{"formula": "MnCo3Ni3", "sg": "P63/m", "xc": "PBEsol+DMFT", "largest screened d-shell local moment in the paramagnetic phase [μB]": 3.310, "maximum equal-time d-shell moment [μB]": 3.529}
{"formula": "CrTi3TaC5", "sg": "R3m", "xc": "PBEsol+DMFT", "largest screened d-shell local moment in the paramagnetic phase [μB]": 1.377, "maximum equal-time d-shell moment [μB]": 2.271}